{"formula": "Co2GeS2Se", "sg": "No. 4", "xc": "PBEsol", "shortest distance from Se to its first shell of neighbours [Å]": 2.319, "longest distance from Se to its first shell of neighbours [Å]": 2.387}
{"formula": "TiTaAl2", "sg": "Pmmm", "xc": "r²SCAN+rVV10", "computed band gap [eV]": 0.00}
{"formula": "Ga4TeSeS2", "case": "sheet", "xc": "HSE06@PBE", "computed band gap [eV]": 2.24}
{"formula": "calcite CaCO3", "sg": "R-3c", "xc": "PBEsol", "mean electron mass [electron masses]": 1.77}